Calculated properties

Formula & System & Functional & Remark & Result \\
\hline
amorphous InGaZnO$_4$ with a low mass density of 5.53 g cm⁻³ & O atom (bonded to 1 In, 1 Ga and 1 Zn; 1.62 Å from the defect) at interstitial H (charge +1; as a hydroxyl; nearest metals Zn at 2.5 Å, In at 2.6 Å, In at 2.6 Å, In at 2.7 Å and Ga at 2.9 Å) & LAK on r²SCAN geometries & such values missed their lab check; a learned potential made the glass & quadrupole coupling C_Q of ¹⁷O 4.42 MHz \\
(2,4-dimethylpentadienyl)(ethylcyclopentadienyl)ruthenium adsorbed on Ru(0001), with a full layer of H in fcc hollows & coverage 0.99 per nm², intact & r²SCAN+rVV10 & - & net Bader charge on the adsorbate 0.07 e; work function change on adsorption -0.98 eV \\